Computed values

AuAl8 intermetallic (space group I4/mmm) by MACE-MPA-0 (machine-learned potential) → E_form -0.06 eV per atom
CaMnRhP2 (calcium manganese rhodium phosphide) (space group I-4m2) by DFT (PBEsol) → E_form -0.96 eV per atom
hcp Fe (space group P63/mmc) by r2SCAN meta-GGA → C13 165.1 GPa, C33 659.0 GPa, C44 181.1 GPa, Hill-averaged Poisson ratio 0.244, speed of sound (longitudinal, polycrystalline) 7.888 km/s, transverse elastic wave velocity in the polycrystal 4.591 km/s; vs lab value: Fe (Im-3m): longitudinal speed of sound = 5.96 km/s (bulk (plate) velocity), transverse speed of sound = 3.178 km/s (298 K, quasi-isotropic); Fe (α): Poisson's ratio = 0.29 (298 K, isotropic solid)
Sb3ScSe6 (space group R-3m), R3m-ordered, unlike-pair fraction 0% by r2SCAN-L (remark: doubtful: it includes the strain energy of another functional's geometry) → relative energy vs. the R3m ordering with 17% heteroatomic pairs 2.088 meV atom⁻¹
AsLa4Te2Ti (space group P2/m) by r2SCAN meta-GGA → E_form -1.12 eV per atom
Fe5Co6Ga intermetallic (space group Cmmm), +1.5% [001]/[010] shear strain by PET-OMat-S (machine-learned potential) → strain-induced change in total energy 1.055 meV atom⁻¹, τ 1.942 GPa
SrLa2PbO6 (space group R-3) by HSE06 hybrid DFT → calculated minimum direct band gap 4.516 eV, median ħω of optical transitions 9.598 eV
N2S2SiV2 (space group P-6m2) by DFT-LDA (remark: doubtful: it includes the strain energy of another functional's geometry) → E_form -1.18 eV per atom